Computed values

Ca3Ir3Ge8 [C2/m, No. 12]; r2SCAN; NN Ir–Ge separation: 2.44 Å; NN Ca–Ge separation: 3.02 Å
CsRb2TlCl4 [P2/m, No. 10]; r2SCAN+rVV10; NN Rb–Cl separation: 3.22 Å; NN Tl–Cl separation: 3.27 Å; NN Cs–Cl separation: 3.37 Å
Y4PBr6 [Pbam, No. 55]; r2SCAN+rVV10; NN Y–P separation: 2.65 Å; NN Y–Br separation: 2.87 Å
LiUNpSe4 [Imma, No. 74]; r2SCAN+rVV10; NN Li–Se separation: 2.64 Å; NN U–Se separation: 2.83 Å; NN Np–Se separation: 2.91 Å
Cs2AgHgCl6 [I4/mmm, No. 139]; r2SCAN+rVV10; NN Hg–Cl separation: 2.41 Å; NN Ag–Cl separation: 2.46 Å; NN Cs–Cl separation: 3.72 Å
Mg12In3Ga [P4/mmm, No. 123]; r2SCAN; NN Mg–Ga separation: 3.05 Å; minimum Mg–Mg interatomic distance: 3.05 Å; NN Mg–In separation: 3.13 Å
BiZn2IrO8 [Cmmm, No. 65]; r2SCAN; NN Ir–O separation: 1.81 Å; NN Zn–O separation: 2.01 Å; NN Bi–O separation: 2.03 Å
Ca2AuZn [P21/m]; r2SCAN; NN Au–Zn separation: 2.66 Å; NN Ca–Au separation: 3.12 Å; NN Ca–Zn separation: 3.12 Å
MgCrCl4 [C2/c]; r2SCAN+U+rVV10; NN Cr–Cl separation: 2.39 Å; NN Mg–Cl separation: 2.46 Å
NbAl [P4/mmm, No. 123]; r2SCAN; minimum Al–Al interatomic distance: 2.83 Å; minimum Nb–Nb interatomic distance: 2.83 Å
Fe2Al [Pnma, No. 62]; r2SCAN; NN Fe–Al separation: 2.44 Å; minimum Fe–Fe interatomic distance: 2.48 Å
Pd4In3Al [R3, No. 146]; r2SCAN; NN Pd–Al separation: 2.54 Å; NN Pd–In separation: 2.71 Å
SrBi4Ti4O15 [Cmc21]; r2SCAN; NN Ti–O separation: 1.76 Å; NN Bi–O separation: 2.18 Å; NN Sr–O separation: 2.51 Å
Tl6Ge2O7 [P-3, No. 147]; r2SCAN; NN Ge–O separation: 1.74 Å; NN Tl–O separation: 2.42 Å
Hf5ZrCo6 [Immm, No. 71]; r2SCAN; NN Hf–Co separation: 2.73 Å; NN Zr–Co separation: 2.76 Å
U3Ta2NbC6 [C2/m, No. 12]; r2SCAN; NN Ta–C separation: 2.25 Å; NN Nb–C separation: 2.27 Å; NN U–C separation: 2.44 Å
MgPa8S17 [C2/m, No. 12]; r2SCAN; NN Mg–S separation: 2.43 Å; NN Pa–S separation: 2.72 Å
LiCeZrN3 [P2_1/m, No. 11]; r2SCAN; NN Li–N separation: 2.01 Å; NN Zr–N separation: 2.12 Å; NN Ce–N separation: 2.21 Å
MgFe2NiC [P4/mmm, No. 123]; r2SCAN; NN Fe–C separation: 1.93 Å; NN Ni–C separation: 1.93 Å; NN Mg–Ni separation: 2.73 Å
LiZn5F12 [Cmmm, No. 65]; r2SCAN; NN Zn–F separation: 1.95 Å; NN Li–F separation: 2.00 Å
WRuB4 [P-6m2, No. 187]; r2SCAN; minimum B–B interatomic distance: 1.82 Å; NN Ru–B separation: 2.18 Å; NN W–B separation: 2.25 Å
Li3PaI7 [Cm, No. 8]; r2SCAN+rVV10; NN Li–I separation: 2.66 Å; NN Pa–I separation: 2.99 Å
AgTeOF3 [P42/n]; r2SCAN; NN Te–O separation: 1.92 Å; NN Te–F separation: 2.00 Å; NN Ag–F separation: 2.38 Å; NN Ag–O separation: 2.45 Å
V12PdPt3 [Pmmm]; r2SCAN; minimum V–V interatomic distance: 2.37 Å; NN V–Pd separation: 2.67 Å; NN V–Pt separation: 2.67 Å